Computed values

When intermetallic RhGa6 (101) (space group Ccce) is calculated with r2SCAN, the vacuum work function is 4.37 eV.
We ran r2SCAN on Ca3Mg6Ge2Si3 (11-23) (space group P6_3/m) and found that its vacuum work function is 3.69 eV.
We ran r2SCAN on intermetallic BaMgZn4 (10-13) (space group P6/mmm) and found that its vacuum work function is 2.79 eV.
When the (10-10) surface plane of strontium indium phosphide SrIn2P2 (space group P6_3/mmc) is calculated with r²SCAN+rVV10, the vacuum work function is 3.28 eV.